an isolated system of one neutral chlorine atom and one neutral hafnium atom (zero of energy at infinitely separated atoms, lowest electronic state obtained) was studied in scalar-relativistic Hartree-Fock (remark: not checked against measurements; lacks spin-orbit coupling, which matters here), where its interaction potential at an internuclear distance of 1.6 Å equals 9.015 eV, its interaction potential at an internuclear distance of 1.8 Å equals 1.113 eV and its interaction potential at an internuclear distance of 2 Å equals -2.442 eV. Within r2SCAN+rVV10, hexagonal wurtzite AlN with a cation-site Be fraction of 4.17% and an anion-site O fraction of 4.17% (zero pressure, one Al$_{46}$Be$_2$N$_{46}$O$_2$ SQS, single-domain state) is found to have an electronic (clamped-ion) part of the piezoelectric coefficient e33 of -0.43 C m⁻², an e33, ionic part of 1.96 C m⁻² and an elastic stiffness coefficient C33, clamped-ion contribution of 473 GPa. An O atom (bonded to C, and to Ir of the surface) of intact adsorbed COS on clean Ir(111) (0.98 nm⁻² coverage) was studied in r2SCAN ΔSCF on r2SCAN+rVV10 geometries (remark: not checked against measurements; at best metastable, as a reacted form is lower), where its O 1s BE shift (after adding the work function of the surface without adsorbates, reference: O attached to C in COS vapor) equals -3.47 eV, its initial-state contribution to the oxygen 1s chemical shift from oxygen bonded to carbon in COS vapour, corrected by adding the adsorbate-free substrate's work function equals 0.21 eV and its O 1s final-state shift (screening part only) vs. C-bonded O in COS(g), after adding the adsorbate-free surface work function equals -3.68 eV. the gas-phase reaction TiCpH(NMe2)2 → TiCp(NMe2) + HNMe2 was studied in CCSD(T)//PBE0-D3(BJ) (remark: not checked against measurements), where its enthalpy of reaction at 298 K equals 224.7 kJ/mol. Within hybrid DFT (HSE06), Na on Ga's site in wurtzite GaN [P63mc] (charge -1, spin 1/2, about Cs symmetry, nucleus: N with 4 Ga at 1.94 to 1.96 Å, 2.93 Å from the atom with the most spin, mean of 2 alike) is found to have a principal component of A(¹⁴N) with the smallest absolute value of 1.82 MHz, an intermediate-magnitude principal value of the ¹⁴N hyperfine tensor of 1.83 MHz, a ¹⁴N HFC tensor principal value of greatest magnitude of 9.83 MHz and a core-polarization contribution to the ¹⁴N isotropic hyperfine coupling constant of -2.58 MHz. Within optB88-vdW//rev-vdW-DF2, Al(N(CH$_3$)$_2$)3* + TiF$_4$* → Al(N(CH$_3$)$_2$)3F* + TiF$_3$* on the Al-terminated γ-TiAl(110) surface (remark: this method puts whole depositions too far uphill) is found to have a Δ$_r$E for separately adsorbed species of 0.57 eV. Within r2SCAN+rVV10, RuCp2 adsorbed on hydroxylated monoclinic HfO2(-111), with 2.3 terminal OH, 2.3 bridging OH and 2.3 H2O per nm² (coverage 0.76 per nm², intact) is found to have a closest-contact distance between adsorbate Ru and surface H atoms not bonded to each other of 2.61 Å and a largest change in Ru–C bond distance upon adsorption of 0.022 Å. Within r2SCAN molecular dynamics, one impact of a neutral 25 eV F atom on clean Ru(0001) (incident perpendicular to a 0 K slab, targeted 0.1 Å from the uppermost Ru atom, undeflected path passing 0.10 Å from a top Ru atom and 1.48 Å from one 2.0 Å below the top) (remark: one trajectory, not a mean) is found to have a d$_{max}$(F) below the top atom of the target (negative above it) of -1.13 Å, a nearest approach of the impinging particle to any ruthenium atom of 1.17 Å and a largest kinetic energy acquired by a recoiling Ru atom of the target of 13.58 eV.